Computed values

LaThTe6 (space group Amm2) / vdW-DF3-opt2 / net magnetization: 0.0 Bohr magnetons per atom
AgZnF3 (space group Pm-3m) / r2SCAN+rVV10 / net magnetization: 0.0 Bohr magnetons per atom
Heusler Ni₂CuSb / r2SCAN / net magnetization: 0.0 Bohr magnetons per atom
PaC (space group Pmm2) / r2SCAN+rVV10 / net magnetization: 0.0 Bohr magnetons per atom
Y₂ON (space group P4/mmm, #123) / r2SCAN / net magnetization: 0.0 Bohr magnetons per atom
K₃LuI₆ (space group C2, #5) / r2SCAN+rVV10 / net magnetization: 0.0 Bohr magnetons per atom
RbSiN2H (space group Cmce) / r2SCAN+rVV10 / net magnetization: 0.0 Bohr magnetons per atom
Ho₂Pt (space group Pnma, #62) / r2SCAN (remark: 4f moments left out) / net magnetization: 0.0 Bohr magnetons per atom
LiPd₂CuH₂ (space group Cmmm, #65) / r2SCAN+rVV10 / net magnetization: 0.0 Bohr magnetons per atom
Ir6Sn3B2Sb2 (space group P-62m) / r2SCAN / net magnetization: 0.0 Bohr magnetons per atom
MoAlGe (space group Fdd2) / r2SCAN / net magnetization: 0.0 Bohr magnetons per atom
AcAlGe (space group I4₁md, #109) / r2SCAN / net magnetization: 0.0 Bohr magnetons per atom
Rh₆AsP₂ (space group I4/mmm, #139) / r2SCAN / net magnetization: 0.0 Bohr magnetons per atom
C14 ScOs₂ / r2SCAN / net magnetization: 0.0 Bohr magnetons per atom
Li₂TiCl₆ (space group C2/m, #12) / r2SCAN+rVV10 / net magnetization: 0.0 Bohr magnetons per atom
KLaSnO₄ (space group P4̄2₁m, #113) / r2SCAN / net magnetization: 0.0 Bohr magnetons per atom
KPaF₆ (space group Cmme, #67) / r2SCAN / net magnetization: 0.0 Bohr magnetons per atom
alpha-B / r2SCAN / net magnetization: 0.0 Bohr magnetons per atom
LiMgHf₂Sb₂ (space group P4̄m2, #115) / PBE / net magnetization: 0.0 Bohr magnetons per atom
TaO₂Cl (space group Cmcm, #63) / r2SCAN+rVV10 / net magnetization: 0.0 Bohr magnetons per atom
BaNi (space group P6₃/mmc, #194) / PBE / net magnetization: 0.0 Bohr magnetons per atom
Rb₈Nb₂O₉ (space group P1̄, #2) / r2SCAN / net magnetization: 0.0 Bohr magnetons per atom
Mg(HSeO₃)₂ (space group P2₁/c, #14) / r2SCAN / net magnetization: 0.0 Bohr magnetons per atom
CsPtGa (space group P4/nmm, #129) / PBE / net magnetization: 0.0 Bohr magnetons per atom
CsRu2P2 (space group Amm2) / r2SCAN+rVV10 / net magnetization: 0.0 Bohr magnetons per atom
L10 TiRh / r2SCAN (remark: the magnetic order is undecided) / net magnetization: 0.0 Bohr magnetons per atom
W₂TcSn (space group Fm3̄m, #225) / r2SCAN+rVV10 / net magnetization: 0.0 Bohr magnetons per atom
Ni5PtBe4 (space group P4/nmm) / PBE / net magnetization: 0.0 Bohr magnetons per atom
KB₄O₆Br (space group P3, #143) / r2SCAN / net magnetization: 0.0 Bohr magnetons per atom
Rh₂HfSn (space group I4/mmm, #139) / r2SCAN / net magnetization: 0.0 Bohr magnetons per atom
cubic perovskite CsMgCl₃ / r2SCAN+rVV10 / net magnetization: 0.0 Bohr magnetons per atom
K₃Na₃La₄O₉ (space group R3m, #160) / r2SCAN / net magnetization: 0.0 Bohr magnetons per atom